Computed values

At2 Hg1 O2 Sr2 (C2/m)
functional: r2SCAN+rVV10 shifted to the HSE06 gap
refractive index for 589 nm light polarised parallel to the b-axis: 2.25
refractive index at 589 nm in a direction 54° from the a axis: 2.25
RI at 589 nm (20° from the c axis): 2.36

Hg1 O8 Te2 U1 (C2/m)
functional: r2SCAN+rVV10
N_v at 300 K: 4.1e+19 per cm³
ΔE(VB1–VB2): 0.70 eV

F6 K1 Tl1 Zn1 (P-31c)
functional: HSE06 hybrid DFT
calculated energy gap: 5.14 eV

Mn1 Si2 Ti8 (Immm)
functional: r2SCAN meta-GGA
atomic volume: 15.5 Å^3/atom